First-principles data

| crystal | space group | functional | mean force constant of Ge (PBEsol) [N/m] |
|---|---|---|---|
| Tm2CdGe2 | P4/mbm, no. 127 | PBEsol, harmonic | 127 |